{"compound": "rhombohedral ordered CdSe₀.₂S₀.₈", "space_group": "R3m", "method": "r²SCAN+rVV10 and r²SCAN", "phonon frequency ω of the mode with the highest Raman intensity [1/cm]": 232, "percentage of the total Raman spectral area in the strongest line": 37, "Raman efficiency of the strongest peak [×10⁻⁹ per cm per sr]": 96, "summed Raman efficiency ΣS_i (all peaks) [×10⁻⁹ per cm per sr]": 260, "directionally averaged high-frequency permittivity": 5.70}
{"compound": "tetragonal Ba₂CaSi₄B₂O₁₄", "space_group": "I4̄2m", "method": "r²SCAN", "phonon frequency ω of the mode with the highest Raman intensity [1/cm]": 1052, "percentage of the total Raman spectral area in the strongest line": 10, "Raman efficiency of the strongest peak [×10⁻⁹ per cm per sr]": 11, "summed Raman efficiency ΣS_i (all peaks) [×10⁻⁹ per cm per sr]": 100, "directionally averaged high-frequency permittivity": 2.67}